First-principles data

EAM (force field) gives Zr2FeNi9 [P4/mmm] an elastic constant C44 of 94.59 GPa, a Poisson's ratio (Hill average) of 0.349, a longitudinal speed of sound in a polycrystal of 4.854 km/s, a transverse speed of sound in a polycrystal of 2.335 km/s and an elastic Debye temperature of 340.2 K. vdW-DF gives Cu3PSe4 [I-42m] an elastic constant C44 of 25.84 GPa, a Poisson's ratio (Hill average) of 0.337, a longitudinal speed of sound in a polycrystal of 3.982 km/s, a transverse speed of sound in a polycrystal of 1.974 km/s and an elastic Debye temperature of 230.5 K. PET-OMat-S (machine-learned potential) predicts that InGa6As7 [R3m] has an elastic constant C44 of 30.83 GPa, a Poisson's ratio (Hill average) of 0.246, a Vickers hardness (empirical estimate) of 5.201 GPa, a longitudinal speed of sound in a polycrystal of 4.485 km/s, a transverse speed of sound in a polycrystal of 2.601 km/s and an elastic Debye temperature of 295.3 K. PET-OMat-S (machine-learned potential) predicts that Co4In3Sn2Sb [P3m1] has an elastic constant C44 of 61.72 GPa, a Poisson's ratio (Hill average) of 0.358, a longitudinal speed of sound in a polycrystal of 3.815 km/s, a transverse speed of sound in a polycrystal of 1.796 km/s and an elastic Debye temperature of 225.5 K. MACE-MPA-0 (machine-learned potential) gives SrCd2Bi2 [P-3m1] an elastic constant C44 of 2.91 GPa, a Poisson's ratio (Hill average) of 0.390, a longitudinal speed of sound in a polycrystal of 2.336 km/s, a transverse speed of sound in a polycrystal of 0.992 km/s and an elastic Debye temperature of 103.9 K. PET-OMat-S (machine-learned potential) gives RbGeCl3 [R-3] an elastic constant C44 of 2.66 GPa and a Poisson's ratio (Hill average) of 0.358. PET-OMat-S (machine-learned potential) predicts that TiNb2PtCu6 [P4mm] has an elastic constant C44 of 91.50 GPa, a Poisson's ratio (Hill average) of 0.356, a longitudinal speed of sound in a polycrystal of 4.670 km/s, a transverse speed of sound in a polycrystal of 2.207 km/s and an elastic Debye temperature of 306.9 K. EAM (force field) predicts that Ti2TaMoNi2 [P4mm] (remark: doubtful: it relaxed to a cell whose proportions differ from the given one's by over 8%) has an elastic constant C44 of 83.13 GPa, a Poisson's ratio (Hill average) of 0.341, a longitudinal speed of sound in a polycrystal of 4.850 km/s, a transverse speed of sound in a polycrystal of 2.381 km/s and an elastic Debye temperature of 321.4 K. r2SCAN predicts that CrMn3 [Pm-3m] has an elastic constant C44 of 163.2 GPa, a Poisson's ratio (Hill average) of 0.348, a longitudinal speed of sound in a polycrystal of 7.172 km/s, a transverse speed of sound in a polycrystal of 3.465 km/s and an elastic Debye temperature of 526.1 K. PET-MAD-S 1.6 (machine-learned potential) predicts that Al8Sn [I4/mmm] has an elastic constant C44 of 29.40 GPa, a Poisson's ratio (Hill average) of 0.366, a longitudinal speed of sound in a polycrystal of 5.601 km/s, a transverse speed of sound in a polycrystal of 2.574 km/s and an elastic Debye temperature of 334.9 K. PET-OMat-S (machine-learned potential) predicts that W3Se4 [P6_3/m] (cell parameters taken from Nb3Se4) has an elastic constant C44 of 30.59 GPa, a Poisson's ratio (Hill average) of 0.240, a longitudinal speed of sound in a polycrystal of 3.161 km/s, a transverse speed of sound in a polycrystal of 1.848 km/s and an elastic Debye temperature of 216.6 K. EAM (force field) gives CoPt3Al12 [P4/mmm] an elastic constant C44 of 60.12 GPa, a Poisson's ratio (Hill average) of 0.339, a longitudinal speed of sound in a polycrystal of 5.504 km/s, a transverse speed of sound in a polycrystal of 2.717 km/s and an elastic Debye temperature of 365.9 K. r2SCAN gives RbOsF6 [R-3m] an elastic constant C44 of 4.34 GPa, a largest spin moment on one atom of 2.285 μB, a Poisson's ratio (Hill average) of 0.316, a longitudinal speed of sound in a polycrystal of 2.595 km/s, a transverse speed of sound in a polycrystal of 1.347 km/s and an elastic Debye temperature of 177.1 K. EAM (force field) gives Ag2Cu3 [I4/mmm] an elastic constant C44 of 57.89 GPa, a Poisson's ratio (Hill average) of 0.387, a longitudinal speed of sound in a polycrystal of 4.058 km/s, a transverse speed of sound in a polycrystal of 1.742 km/s and an elastic Debye temperature of 241.0 K. PET-MAD-S 1.6 (machine-learned potential) predicts that MgNb2B6 [P6/mmm] has an elastic constant C44 of 183.5 GPa, a Poisson's ratio (Hill average) of 0.138, a longitudinal speed of sound in a polycrystal of 8.805 km/s, a transverse speed of sound in a polycrystal of 5.707 km/s and an elastic Debye temperature of 889.9 K. CHGNet 0.3.0+D3(BJ) (machine-learned potential) gives Ag2TiWO6 [R3] an elastic constant C44 of 1.02 GPa and a Poisson's ratio (Hill average) of 0.451. PBEsol predicts that InAlPSb [P3m1] has an elastic constant C44 of 22.36 GPa, a Poisson's ratio (Hill average) of 0.291, a Vickers hardness (empirical estimate) of 4.297 GPa, a longitudinal speed of sound in a polycrystal of 4.638 km/s, a transverse speed of sound in a polycrystal of 2.517 km/s and an elastic Debye temperature of 277.9 K. PET-OMat-S (machine-learned potential) predicts that YAlSi2 [P-3m1] has an elastic constant C44 of 50.84 GPa, a Poisson's ratio (Hill average) of 0.291, a longitudinal speed of sound in a polycrystal of 6.013 km/s, a transverse speed of sound in a polycrystal of 3.263 km/s and an elastic Debye temperature of 401.3 K. SevenNet-l3i5 (machine-learned potential) predicts that Au2PdIn [I4/mmm] has an elastic constant C44 of 11.33 GPa and a Poisson's ratio (Hill average) of 0.443. PBEsol predicts that Ga2In4As3Sb3 [P3m1] has an elastic constant C44 of 21.62 GPa, a Poisson's ratio (Hill average) of 0.285, a Vickers hardness (empirical estimate) of 3.761 GPa, a longitudinal speed of sound in a polycrystal of 3.854 km/s, a transverse speed of sound in a polycrystal of 2.114 km/s and an elastic Debye temperature of 227.1 K. PET-OMat-S (machine-learned potential) predicts that Sc2CrPt9 [P4/mmm] has an elastic constant C44 of 110.7 GPa, a Poisson's ratio (Hill average) of 0.305, a longitudinal speed of sound in a polycrystal of 4.301 km/s, a transverse speed of sound in a polycrystal of 2.278 km/s and an elastic Debye temperature of 302.8 K. PET-OMAD-S (machine-learned potential) predicts that ordered Cd0.6Zn0.4S0.6Te0.4 [I-4m2] has an elastic constant C44 of 24.40 GPa, a Poisson's ratio (Hill average) of 0.342, a longitudinal speed of sound in a polycrystal of 3.915 km/s, a transverse speed of sound in a polycrystal of 1.917 km/s and an elastic Debye temperature of 216.7 K. PET-OMat-S (machine-learned potential) predicts that La4Ag2PbGa [R-3m] has an elastic constant C44 of 13.85 GPa, a Poisson's ratio (Hill average) of 0.351, a longitudinal speed of sound in a polycrystal of 3.027 km/s, a transverse speed of sound in a polycrystal of 1.451 km/s and an elastic Debye temperature of 157.9 K. PET-OMat-S (machine-learned potential) predicts that HfZr4Zn [P4/mmm] has an elastic constant C44 of 57.82 GPa, a Poisson's ratio (Hill average) of 0.310, a longitudinal speed of sound in a polycrystal of 4.290 km/s, a transverse speed of sound in a polycrystal of 2.252 km/s and an elastic Debye temperature of 269.0 K. PET-MAD-S 1.6 (machine-learned potential) gives ordered GeS0.25Se0.5Te0.25 [R3m] an elastic constant C44 of 33.77 GPa, a Poisson's ratio (Hill average) of 0.215, a longitudinal speed of sound in a polycrystal of 3.426 km/s, a transverse speed of sound in a polycrystal of 2.064 km/s and an elastic Debye temperature of 235.2 K. PET-OMat-S (machine-learned potential) predicts that Zr3NbAl2C2 [P3m1] has an elastic constant C44 of 91.33 GPa, a Poisson's ratio (Hill average) of 0.218, a longitudinal speed of sound in a polycrystal of 6.705 km/s, a transverse speed of sound in a polycrystal of 4.026 km/s and an elastic Debye temperature of 518.9 K. SevenNet-0 (machine-learned potential) predicts that Pt3CuAl3 [R3m] has an elastic constant C44 of 31.16 GPa, a Poisson's ratio (Hill average) of 0.400, a longitudinal speed of sound in a polycrystal of 4.458 km/s, a transverse speed of sound in a polycrystal of 1.821 km/s and an elastic Debye temperature of 247.2 K. PET-OMat-S (machine-learned potential) predicts that Zr2PdNiCu2In2 [P-4m2] has an elastic constant C44 of 67.25 GPa, a Poisson's ratio (Hill average) of 0.345, a longitudinal speed of sound in a polycrystal of 4.596 km/s, a transverse speed of sound in a polycrystal of 2.236 km/s and an elastic Debye temperature of 292.2 K. r2SCAN gives CoRh4Ni2Cu [P4mm] (remark: doubtful) an elastic constant C44 of 134.2 GPa, a Poisson's ratio (Hill average) of 0.318, a longitudinal speed of sound in a polycrystal of 5.618 km/s, a transverse speed of sound in a polycrystal of 2.902 km/s and an elastic Debye temperature of 415.7 K. PET-MAD-S 1.6+D3(BJ) (machine-learned potential) predicts that Po2As2Se [R-3m] has an elastic constant C44 of 25.53 GPa and a Poisson's ratio (Hill average) of 0.299. SevenNet-0 (machine-learned potential) predicts that Nb4W2PtCu [R-3m] has an elastic constant C44 of 15.18 GPa, a Poisson's ratio (Hill average) of 0.463, a longitudinal speed of sound in a polycrystal of 4.253 km/s, a transverse speed of sound in a polycrystal of 1.118 km/s and an elastic Debye temperature of 148.8 K. MACE-MPA-0 (machine-learned potential) predicts that CoReAs2 [P6_3/mmc] has an elastic constant C44 of 110.3 GPa and a Poisson's ratio (Hill average) of 0.398.